{"compound": "BiMgO3", "space_group": "R3", "system": "neutral Mg vacancy, Mg-rich", "method": "r2SCAN", "energy of formation [eV]": 7.42}
{"compound": "monoclinic IrLa2O6", "space_group": "P21/c, #14", "system": "neutral O vacancy (VO), O-rich", "method": "r2SCAN", "energy of formation [eV]": 2.71}
{"compound": "monoclinic HgMg2Te3", "space_group": "Cc, #9", "system": "neutral Mg vacancy (VMg), Mg-rich", "method": "r2SCAN+rVV10", "energy of formation [eV]": 3.71}
{"compound": "tetragonal NpEr2O6", "space_group": "P42/mnm, #136", "system": "neutral O vacancy (VO), O-rich", "method": "r2SCAN+U", "energy of formation [eV]": 3.93}
{"compound": "rhombohedral Bi2Ca3Te6", "space_group": "R-3m, #166", "system": "neutral Te vacancy (VTe), Te-rich", "method": "r2SCAN+rVV10", "energy of formation [eV]": 2.18}
{"compound": "tetragonal InAg2BS4", "space_group": "I-4, #82", "system": "neutral Ag vacancy (VAg), Ag-rich", "method": "r2SCAN+rVV10", "energy of formation [eV]": 0.71}
{"compound": "GaV3N2", "space_group": "P63/mmc", "system": "neutral N vacancy, N-rich", "method": "r2SCAN", "energy of formation [eV]": 2.16}
{"compound": "orthorhombic VYO4", "space_group": "Cmcm, #63", "system": "neutral O vacancy (Vac_O), O-rich", "method": "r2SCAN", "energy of formation [eV]": 5.21}
{"compound": "tetragonal SnHgTl2Te4", "space_group": "I-42m, #121", "system": "neutral Sn vacancy (VSn), Sn-rich", "method": "r2SCAN+rVV10", "energy of formation [eV]": 2.12}
{"compound": "LiNiSnO4", "space_group": "Imma", "system": "neutral O vacancy, O-rich", "method": "r2SCAN+U", "energy of formation [eV]": 1.94}
{"compound": "hexagonal Zr4SiC3", "space_group": "P63/mmc, #194", "system": "neutral C vacancy (VC), C-rich", "method": "r2SCAN", "energy of formation [eV]": 2.04}
{"compound": "stannite InZn2CuS4", "space_group": "I-42m, #121", "system": "neutral S vacancy (VS), S-rich", "method": "r2SCAN", "energy of formation [eV]": 3.00}
{"compound": "Ga2Se3", "space_group": "P21/m", "system": "neutral Se vacancy, Se-rich", "method": "r2SCAN+D4", "energy of formation [eV]": 1.35}
{"compound": "BaZnSnS4", "space_group": "Fdd2", "system": "neutral Zn vacancy, Zn-rich", "method": "r2SCAN", "energy of formation [eV]": 3.91}
{"compound": "hexagonal Zr4AlN3", "space_group": "P63/mmc, #194", "system": "neutral N vacancy (VN), N-rich", "method": "r2SCAN", "energy of formation [eV]": 3.72}
{"compound": "tetragonal AlPt4La2Si3", "space_group": "P-4m2, #115", "system": "neutral La vacancy (VLa), La-rich", "method": "r2SCAN", "energy of formation [eV]": 4.53}